Calculated properties

sellaite (MgF2), Nb at the Mg position
functional: HSE06 hybrid DFT
shortest Nb–F separation, defect charge 0: 2.15 Å
off-center distance of the Nb dopant, charge state 0: 0.01 Å